TeOS (P21/m) was studied in HSE06+D3(BJ), where its calculated electronic band gap equals 2.29 eV. Na2TiCrSe4 (P2/m) was studied in r2SCAN+rVV10, where its calculated electronic band gap equals 0.00 eV. HfNbPtS6 (P3m1) was studied in HSE, where its calculated electronic band gap equals 0.00 eV. Within rMS-RPBEl, Ba2In6BiSb (Amm2) is found to have a calculated electronic band gap of 0.00 eV. ZrTaSi (I4/mmm) was studied in HSE, where its calculated electronic band gap equals 0.00 eV. Cs2SiS3 (C2/m) was studied in HSE, where its calculated electronic band gap equals 4.05 eV. alpha-Sn (Fd-3m) (+1% biaxial strain in the (110) plane) was studied in GGA-PBEsol, where its calculated electronic band gap equals 0.00 eV. When unstrained Sn (α, Fd-3m) is measured, the band gap is 0.0 eV (300 K). Within rVV10, H3OI (R3m) (remark: doubtful: it relaxed to a cell whose proportions differ from the given one's by over 8%) is found to have a calculated electronic band gap of 3.36 eV.